Calculations on KBaAs in P6$_3$/mmc with r2SCAN meta-GGA yield a non-SOC r2SCAN band gap of 0.92 eV.